DFT results

With DFT (PBE), we obtain for Fe2Ti3Ta2O13 (Pm) a ρ of 5.60 g cm⁻³, an E_compound − E_competing phases of 65 meV/atom, a cohesive energy of the solid of 6.65 eV per atom and a Fermi-level density of states of 0.19 per eV per atom. Calculations on Mo3N4S7Cl4 (P1) (spin-unpolarized) with r2SCAN+rVV10 yield a ρ of 2.76 g cm⁻³ and a cohesive energy of the solid of 4.17 eV per atom. Calculations on ScAlF6 (Fm-3m) with r2SCAN meta-GGA yield a ρ of 2.78 g cm⁻³, an E_compound − E_competing phases of -2 meV/atom and a cohesive energy of the solid of 5.68 eV per atom. Calculations on LiCrTiO4 (Imma) with r2SCAN+U yield a ρ of 3.94 g cm⁻³. With r2SCAN meta-GGA, we obtain for CrRu3 (P63/mmc) a ρ of 11.00 g cm⁻³, an E_compound − E_competing phases of 41 meV/atom, a cohesive energy of the solid of 5.55 eV per atom and a Fermi-level density of states of 0.76 per eV per atom. Calculations on LiSrSb (Pnma) with r2SCAN+rVV10 yield a ρ of 4.41 g cm⁻³, an E_compound − E_competing phases of -86 meV/atom and a cohesive energy of the solid of 3.26 eV per atom. With DFT (PBE), we obtain for Mg4OTe3 (P-43m) a ρ of 2.47 g cm⁻³, an E_compound − E_competing phases of 192 meV/atom and a cohesive energy of the solid of 3.19 eV per atom. Calculations on Ni2VSn (I4/mmm) with r2SCAN meta-GGA yield a ρ of 8.75 g cm⁻³, an E_compound − E_competing phases of 79 meV/atom, a cohesive energy of the solid of 4.44 eV per atom and a Fermi-level density of states of 0.61 per eV per atom.